Calculated properties

| Compound | Space group | System | Functional | RPA adsorption energy of F [eV] |
|---|---|---|---|---|
| intermetallic Mo2Pd | C2/m, #12 | (001) facet, sites: 1 | RPA, on RPBE's structures | 0.25 |
| L10 PtFe | P4/mmm, #123 | (101) facet, sites: 1 | RPA, on RPBE's structures | -0.37 |
| intermetallic TiIr2 | Cmmm, #65 | (311) facet, sites: 1 | RPA, on RPBE's structures | -1.67 |